Calculated properties

| Compound | Space group | System | Theory | Result |
|---|---|---|---|---|
| orthorhombic Ti$_5$Co$_6$Cu | Immm, #71 | - | vdW-DF | density of states N(E) averaged over approximately E$_F$ ± 0.4 eV 0.908 states/eV per atom |
| FePdCu2 | I-4m2 | spins parallel | N12 | density of states N(E) averaged over approximately E$_F$ ± 0.4 eV 0.868 states/eV per atom; spin polarization near the Fermi level -67.24 %; largest local spin magnetic moment μ$_{spin}$ 2.738 μB |
| tetragonal Co$_2$B (dicobalt boride) | I4/mcm, #140 | NM calculation | DFT (r2SCAN) | density of states N(E) averaged over approximately E$_F$ ± 0.4 eV 1.537 states/eV per atom; total energy with respect to the ferromagnetically initialised solution 245.9 meV per Co atom |
| tetragonal WPtNi$_4$Si$_6$ | P4mm, #99 | - | hybrid DFT (HSE06) | density of states N(E) averaged over approximately E$_F$ ± 0.4 eV 0.221 states/eV per atom |
| trigonal MgCu$_5$S$_5$Se | P3m1, #156 | biaxial ε$_∥$ = -0.75%, (0001) plane | MS-PBEl | density of states N(E) averaged over approximately E$_F$ ± 0.4 eV 0.681 states/eV per atom; strain energy per atom 1.157 meV atom⁻¹; half-trace of the in-plane stress tensor (compression negative) -0.796 GPa |
| orthorhombic YMnFeSi$_2$ | F222, #22 | at 12 GPa | SOGGA | density of states N(E) averaged over approximately E$_F$ ± 0.4 eV 0.730 states/eV per atom; spin polarization near the Fermi level -32.72 %; largest local spin magnetic moment μ$_{spin}$ 1.782 μB |
| trigonal Hf$_2$MoSiC$_4$ | P3m1, #156 | P3m1 chemical order, 30% hetero-pairs | DFT (r2SCAN) | density of states N(E) averaged over approximately E$_F$ ± 0.4 eV 0.319 states/eV per atom; relative energy vs. the P3m1 ordering with 40% heteroatomic pairs 7.200 meV atom⁻¹ |
| orthorhombic Cu$_2$ZnSnS$_4$ (CZTS) | Ama2, #40 | +2.4% axial strain along [100] at fixed cross-section | DFT (r2SCAN) | density of states N(E) averaged over approximately E$_F$ ± 0.4 eV 0.295 states/eV per atom; strain energy per atom 3.275 meV atom⁻¹; σ$_{uniaxial}$ (tensile > 0) 2.190 GPa |